Calculated properties

- monoclinic Zr6AlGa2N3 (C2/m, monoclinic): r2SCAN Ga–neighbour distance averaged over the 12 closest atoms 3.093 angstrom, Al–neighbour distance averaged over the 12 closest atoms 3.096 angstrom
- Pd8Cd3Ga (P1): r2SCAN Ga–neighbour distance averaged over the 12 closest atoms 2.812 angstrom
- orthorhombic Ti2Cr2AlGa11 (Fmm2, orthorhombic): PBEsol Ga–neighbour distance averaged over the 12 closest atoms 2.764 angstrom
- monoclinic Hf4InGaC2 (C2/m, monoclinic): r2SCAN Ga–neighbour distance averaged over the 12 closest atoms 3.160 angstrom, In–neighbour distance averaged over the 12 closest atoms 3.171 angstrom